Calculated properties

At the r²SCAN+rVV10 level, an M-phase (P21/c) ZrO₂ (1̄11) film with 5 layers of metal ions and vacuum on both sides (1 HCl adsorbed on each surface per 44 Å² cell) (remark: not checked against measurements; sensitive to the arrangement of H) shows a magnitude of the difference between its faces' vacuum levels of 0.00 eV and a change in ionisation energy from the bare film (from the bulk band edge, mean of both faces) of 0.19 eV.
According to r²SCAN on r²SCAN+rVV10 geometries, an M-phase (P21/c) Hf₀.₅Zr₀.₅O₂ (110) film with 8 layers of metal ions and vacuum on both sides (alternating Hf/Zr layers, coverage of 3 H₂O per 38 Å² surface cell on each side) (remark: not checked against measurements; sensitive to the arrangement of H) has a magnitude of the difference between its faces' vacuum levels of 0.11 eV.